DFT results

Q: What does r2SCAN+rVV10 give for the body-centered tetragonal In(101)/hexagonal Zr(10-11) interface, lattice match 4?
A: The work of separation W_sep is 2.82 J m-2, the shortest interfacial contact distance is 3.11 Å and the contact potential difference is 0.0989 eV.

Q: What does r2SCAN+rVV10 give for Tl(0001) bonded to Ga2O3(01−12) (corundum type)?
A: The interfacial distance is 2.47 Å.

Q: What does r2SCAN+rVV10 give for the fcc Cu(111)/rhombohedral SnSb2Te4(0001) interface (remark: this method failed a lab check: work of separation)?
A: The work of separation W_sep is 1.14 J m-2.

Q: What does r2SCAN+rVV10 with HSE06 band edges give for trigonal HfS2(0001) on top of trigonal Se(10-10)?
A: The VBO (HfS2 − Se) is -1.49 eV and the CBO (HfS2 − Se) is -1.22 eV.

Task: estimate the r²SCAN result for the Pb3Cr–a-HfO2 interface (remark: a learned potential made the glass; this method failed a lab check: effective work function on HfO₂).
Answer: effective work function of the metal on the dielectric 3.98 eV

Q: What does r2SCAN+rVV10 give for the cubic YB12(111)/C15 YRh2(111) interface?
A: The work of separation W_sep is 5.68 J m-2, the shortest interfacial contact distance is 2.34 Å and the contact potential difference is 2.26 eV.

Q: What does r2SCAN+rVV10 with HSE06 band edges give for orthorhombic GeSe(100) on top of orthorhombic InS(010), lattice match 3?
A: The VBO (GeSe − InS) is 1.67 eV and the CBO (GeSe − InS) is 1.12 eV.

Task: estimate the r2SCAN+rVV10 result for the trigonal Hf2N2S(01-11)/monoclinic Te2O5(001) interface.
Answer: work of separation W_sep 0.803 J m-2, shortest interfacial contact distance 2.08 Å and potential step due to the interface dipole 0.354 eV

Q: What does r2SCAN+rVV10 give for the hexagonal Hf3Al3C5(0001)/tetragonal MnF2(101) interface?
A: The shortest interfacial contact distance is 1.77 Å and the potential step due to the interface dipole is -0.660 eV.

Q: What does r2SCAN+rVV10 give for the tetragonal KN3(112)/cubic GaAs(100) interface?
A: The work of separation W_sep is 0.510 J m-2, the shortest interfacial contact distance is 2.17 Å and the potential step due to the interface dipole is -2.03 eV.

Task: estimate the r2SCAN+rVV10 with HSE06 band edges result for tetragonal MoSi2(001) on PuBr3-type DyCl3(001) (remark: this method failed a lab check: a barrier's change between two metals on one substrate; 4f levels left out).
Answer: n-type Schottky barrier 0.646 eV and p-type Schottky barrier 4.14 eV

Task: estimate the r2SCAN+rVV10 result for P21/m Nb2Se3(10-1) on I-42d CdSiAs2(110).
Answer: shortest interfacial contact distance 2.59 Å and potential step due to the interface dipole 0.0802 eV

Task: estimate the r2SCAN+rVV10 with HSE06 band edges result for the In2Se3-tet/WTeSe vdW heterojunction (remark: this method failed a lab check: barrier for holes).
Answer: VBO (WTeSe − In2Se3-tet) 0.0647 eV

Task: estimate the r2SCAN+rVV10 with HSE06 band edges result for Fd-3m Mg2GeO4(110) on P21/c SrBiO3(010).
Answer: VBO (Mg2GeO4 − SrBiO3) -1.99 eV and CBO (Mg2GeO4 − SrBiO3) 2.17 eV

Task: estimate the r2SCAN+rVV10 with HSE06 band edges result for ilmenite-type CaSnO3(01-12) on top of tetragonal ZnSiAs2(101).
Answer: VBO (CaSnO3 − ZnSiAs2) -3.04 eV and CBO (CaSnO3 − ZnSiAs2) 0.0694 eV

Q: What does r2SCAN+rVV10 with HSE06 band edges give for Fm-3m K2O(110) on P42/mnm SnO2(110)?
A: The VBO (K2O − SnO2) is 2.53 eV and the CBO (K2O − SnO2) is 2.89 eV.

Q: What does HSE06+SOC give for GaAs0.75Sb0.25/GaAs0.5625Sb0.4375 on InP(001)?
A: The CBO (GaAs0.5625Sb0.4375 − GaAs0.75Sb0.25) is 0.143 eV, the VBO (GaAs0.75Sb0.25 − GaAs0.5625Sb0.4375) is -0.0526 eV, the theoretical bandgap of GaAs0.75Sb0.25 is 0.600 eV and the theoretical bandgap of GaAs0.5625Sb0.4375 is 0.690 eV.

Task: estimate the r2SCAN+rVV10 result for the tetragonal Y2Ge2O7(100)/hexagonal CdSe(10-10) interface.
Answer: work of separation W_sep 0.929 J m-2, shortest interfacial contact distance 2.16 Å and potential step due to the interface dipole -0.0560 eV

Q: What does a dielectric-dependent hybrid+SOC give for β-AlGaO3/β-Ga2O3 on β-Ga2O3(010) (remark: this method failed a lab check: barrier for holes)?
A: The VBO (β-AlGaO3 − β-Ga2O3) is -0.0169 eV.

Task: estimate the r2SCAN+rVV10 result for the fcc Ag(100)/rock-salt ThSe(100) interface.
Answer: work of separation W_sep 1.38 J m-2, shortest interfacial contact distance 3.26 Å and contact potential difference 1.67 eV

Q: What does r2SCAN+rVV10 give for the tetragonal BiOBr(001)/cubic GaAs(110) interface, lattice match 2?
A: The work of separation W_sep is 0.242 J m-2, the shortest interfacial contact distance is 3.38 Å and the potential step due to the interface dipole is -0.145 eV.

Task: estimate the r2SCAN+rVV10 with HSE06 band edges result for cubic SiGe(110) on top of cubic BP(110).
Answer: VBO (SiGe − BP) 0.375 eV and CBO (SiGe − BP) -0.567 eV

Task: estimate the r2SCAN+rVV10 with HSE06 band edges result for pyrite-type RuSe2(100) on top of tetragonal Ba2SnO4(001).
Answer: VBO (RuSe2 − Ba2SnO4) -0.105 eV and CBO (RuSe2 − Ba2SnO4) -3.30 eV

Task: estimate the r2SCAN+rVV10 result for the tetragonal PrOCl(001)/cubic CaSe(100) interface.
Answer: work of separation W_sep 0.807 J m-2, shortest interfacial contact distance 2.69 Å and potential step due to the interface dipole 0.822 eV

Task: estimate the r2SCAN+rVV10 result for the fcc Cu(100)/CsCl-type TbZn(100) interface, lattice match 3.
Answer: work of separation W_sep 3.40 J m-2, shortest interfacial contact distance 2.42 Å and contact potential difference 0.283 eV

Q: What does r2SCAN+rVV10 give for the hexagonal YB2(11-20)/cubic BaMoO3(110) interface, lattice match 2?
A: The work of separation W_sep is 3.10 J m-2, the shortest interfacial contact distance is 1.46 Å and the contact potential difference is -0.438 eV.

Q: What does r2SCAN+rVV10 give for the cubic CdSe(110)/rhombohedral RbTbSe2(10-14) interface?
A: The work of separation W_sep is 0.542 J m-2, the shortest interfacial contact distance is 2.71 Å and the potential step due to the interface dipole is 1.29 eV.

Q: What does r2SCAN+rVV10 give for the hexagonal Cd(0001)/trirutile ZnSb2O6(101) interface (remark: this method failed a lab check: work of separation)?
A: The work of separation W_sep is 1.29 J m-2.

Q: What does HSE06 with r2SCAN's spin-orbit shift give for Mo0.75W0.25S2 on PtTe2?
A: The theoretical bandgap of PtTe2 is 0.646 eV and the theoretical bandgap of Mo0.75W0.25S2 is 2.06 eV.

Task: estimate the r2SCAN+rVV10 result for P63/mmc BN(0001) on Fm-3m SrCl2(111).
Answer: work of separation W_sep 0.214 J m-2, shortest interfacial contact distance 3.24 Å and potential step due to the interface dipole -0.270 eV

Task: estimate the a dielectric-dependent hybrid+SOC result for PbHfO3/CaHfO3, coherently strained to (001)-oriented CaHfO3 (remark: this method failed a lab check: barrier for electrons).
Answer: CBO (CaHfO3 − PbHfO3) 2.56 eV

Task: estimate the r2SCAN+rVV10 result for the cubic YNiBi(110)/rock-salt MgO(100) interface, lattice match 2.
Answer: work of separation W_sep 0.647 J m-2, shortest interfacial contact distance 2.35 Å and potential step due to the interface dipole 1.28 eV